1. ReGaSi (P4/nmm): r²SCAN electron effective mass m* 0.51 mₑ
2. Cs2AuCuTeSe (Cm), superlattice with a 1 + 1 repeat: SOGGA electron effective mass m* 0.36 mₑ
3. MgGeSb2 (I-42d): SG4 electron effective mass m* 0.04 mₑ
4. TiS2 (I-42d): r²SCAN electron effective mass m* 1.20 mₑ [measured: TiS2 (C6, P-3m1): electron mass 1.5 m_e (single crystal, 9e+20 carriers per cm³, 298 K, n-type, Ti-rich)]
5. LiNaNb2Se6 (Amm2): AM05 electron effective mass m* 0.70 mₑ
6. ordered Sc0.5In0.5N (Cmmm), superlattice with a 1 + 1 repeat: PBEsol electron effective mass m* 0.31 mₑ
7. SrLiSbTe3 (P21/m): PBEsol electron effective mass m* 0.18 mₑ
8. MgCdZn2Se4 (Pmm2): PBEsol electron effective mass m* 0.11 mₑ
9. YInO3 (P63/mmc): mBJ electron effective mass m* 0.45 mₑ
10. Rb2Pt3Se2S2 (Fmm2), 1 + 1 superlattice: r²SCAN electron effective mass m* 0.78 mₑ
11. KAuAl2O4 (P-6m2), superlattice with a 1 + 1 repeat: HLE17 electron effective mass m* 1.11 mₑ
12. ordered Ba0.5Sr0.5At2 (P-3m1), superlattice with a 1 + 1 repeat: r²SCAN+rVV10 electron effective mass m* 0.25 mₑ